Crystal & Space group & Method & Mean atomic volume [Å³ per atom] \\
\hline
Ca3Sn3O4 & R-3m & DFT-r2SCAN & 18.0 \\